Simulation summary

Q: What does PBEsol give for NaO3Cl (#11) (remark: doubtful)?
A: The hole eff. mass (directional harmonic avg.) is 2.884 m0.